Within DFT (PBEsol), InGa2AlSb4 (space group Pmm2) (-0.75% biaxial strain in the (100) plane) is found to have a longest distance from Sb to its first shell of neighbours of 2.784 Å and a strain normal to the (100) plane of 0.500 %.
Within DFT (PBEsol), SrZrZn₄Sb₄ (space group No. 10) ((001) plane strained biaxially by +3%) is found to have a longest distance from Sb to its first shell of neighbours of 3.170 Å.
bismuth antimonate (space group No. 65) (uniaxial [001] strain of +1.6%) was studied in DFT (PBE), where its longest distance from Sb to its first shell of neighbours equals 2.116 Å and its mean transverse strain equals -0.491 %.
In₂Al₂AsSb₃ (space group No. 44) (under an applied pressure of 1 GPa) was studied in r2SCAN meta-GGA, where its longest distance from Sb to its first shell of neighbours equals 3.037 Å and its change in volume equals -1.930 %.
Ga₄PAs₂Sb (space group No. 38) (uniaxial [010] strain of -2%) was studied in DFT (PBE), where its longest distance from Sb to its first shell of neighbours equals 2.606 Å and its mean transverse strain equals 0.445 %.
InGaPSb (space group Pm) (-1.5% uniaxial strain along [100]) was studied in DFT (PBEsol), where its longest distance from Sb to its first shell of neighbours equals 2.761 Å.
Tl₂BiSbTe₄ (space group No. 12) (uniaxial [100] strain of +1.5%) was studied in DFT (PBE), where its longest distance from Sb to its first shell of neighbours equals 3.115 Å and its mean transverse strain equals -0.403 %.
Au₄In₇Sb (space group No. 38) (under an applied pressure of 4 GPa) was studied in DFT (PBEsol), where its longest distance from Sb to its first shell of neighbours equals 2.810 Å and its change in volume equals -4.666 %.
Within r2SCAN+D3(BJ), ordered Sb₂Se₀.₅Te₂.₅ (space group No. 8) (under an applied pressure of 3 GPa) is found to have a longest distance from Sb to its first shell of neighbours of 3.216 Å and a change in volume of -9.927 %.
Au₃In₅Sn₃Sb (space group No. 38) ((001) plane strained biaxially by -0.75%) was studied in DFT (PBEsol), where its longest distance from Sb to its first shell of neighbours equals 3.133 Å and its strain normal to the (001) plane equals 1.042 %.
ordered Ga₀.₄Al₀.₆Sb (space group No. 8) ((001) plane strained biaxially by -3%) was studied in DFT (PBE), where its longest distance from Sb to its first shell of neighbours equals 2.687 Å and its strain normal to the (001) plane equals 2.297 %.
Within DFT (PBE), MnZnSb2O7 (space group C2) (-1.6% uniaxial strain along [010]) is found to have a longest distance from Sb to its first shell of neighbours of 2.100 Å and a mean transverse strain of 0.471 %.
TlIn₃SbBi₃ (space group No. 38) ((001) plane strained biaxially by +3%) was studied in DFT (PBE), where its longest distance from Sb to its first shell of neighbours equals 3.867 Å and its strain normal to the (001) plane equals -4.271 %.
Ga₈P₃As₂Sb₃ (space group No. 6) ((100) plane strained biaxially by +1.2%) was studied in DFT (PBE), where its longest distance from Sb to its first shell of neighbours equals 2.698 Å and its strain normal to the (100) plane equals -0.631 %.
Within DFT (PBE), ordered GaAs₀.₂Sb₀.₈ (space group No. 44) (uniaxial [100] strain of -1.5%) is found to have a longest distance from Sb to its first shell of neighbours of 2.693 Å and a mean transverse strain of 0.338 %.
Ag3Sb (space group Pmm2) (+1% biaxial strain in the (001) plane) was studied in DFT (PBEsol), where its longest distance from Sb to its first shell of neighbours equals 3.184 Å and its strain normal to the (001) plane equals -1.248 %.
stibiocolumbite (SbNbO₄) ((001) plane strained biaxially by -1%) was studied in r2SCAN meta-GGA, where its longest distance from Sb to its first shell of neighbours equals 2.526 Å.
Ga₂Al₄As₃Sb₃ (space group No. 8) ((100) plane strained biaxially by +1.5%) was studied in DFT (PBEsol), where its longest distance from Sb to its first shell of neighbours equals 2.687 Å and its strain normal to the (100) plane equals -1.511 %.
Within DFT (PBE), indium monoantimonide (space group No. 59) is found to have a longest distance from Sb to its first shell of neighbours of 3.113 Å.
Within PBE+D3(BJ), ordered Sb₂Se₁.₅Te₁.₅ (space group No. 6) (uniaxial [100] strain of -3%) is found to have a longest distance from Sb to its first shell of neighbours of 3.575 Å and a mean transverse strain of 1.350 %.
Within PBE+D3(BJ), BiSbNb2Cl16 (space group C2) (+2% uniaxial strain along [010]) is found to have a longest distance from Sb to its first shell of neighbours of 2.378 Å and a mean transverse strain of -0.670 %.
Within DFT (PBEsol), Sb₄P₃I₃ (space group No. 6) (under an applied pressure of 4 GPa) is found to have a longest distance from Sb to its first shell of neighbours of 3.184 Å and a change in volume of -10.77 %.
In₄GaAs₂Sb₃ (space group No. 8) ((100) plane strained biaxially by -0.75%) was studied in DFT (PBEsol), where its longest distance from Sb to its first shell of neighbours equals 2.832 Å and its strain normal to the (100) plane equals 0.573 %.
Within DFT (PBE), Ga₃AlSb₃As (space group No. 38) ((001) plane strained biaxially by -1.2%) is found to have a longest distance from Sb to its first shell of neighbours of 2.701 Å and a strain normal to the (001) plane of 1.072 %.
Pt₃Zn₃SnSb (space group No. 25) ((100) plane strained biaxially by +1.5%) was studied in DFT (PBE), where its longest distance from Sb to its first shell of neighbours equals 3.122 Å and its strain normal to the (100) plane equals -2.235 %.
Within DFT (PBEsol), ordered Ga₀.₇₅Al₀.₂₅Sb (space group No. 8) ((001) plane strained biaxially by -1.2%) is found to have a longest distance from Sb to its first shell of neighbours of 2.660 Å and a strain normal to the (001) plane of 0.932 %.
In₂GaSb₃ (space group No. 9) ((010) plane strained biaxially by +1%) was studied in r2SCAN meta-GGA, where its longest distance from Sb to its first shell of neighbours equals 2.855 Å and its strain normal to the (010) plane equals -0.608 %.
Within DFT (PBE), InAlPSb (space group No. 25) is found to have a longest distance from Sb to its first shell of neighbours of 2.789 Å.
AgSbPCl (space group No. 38) (under an applied pressure of 4.5 GPa) was studied in PBE+D3(BJ), where its longest distance from Sb to its first shell of neighbours equals 3.015 Å and its change in volume equals -6.516 %.
Within DFT (PBEsol), Ga₃As₂Sb (space group No. 44) is found to have a longest distance from Sb to its first shell of neighbours of 2.638 Å.
Within DFT (PBEsol), TaSbO₅ (space group No. 10) ((001) plane strained biaxially by +2.4%) is found to have a longest distance from Sb to its first shell of neighbours of 2.095 Å and a strain normal to the (001) plane of -1.156 %.
Within DFT (PBEsol), ordered Ga₀.₈₇₅Al₀.₁₂₅Sb (space group No. 25) is found to have a longest distance from Sb to its first shell of neighbours of 2.665 Å.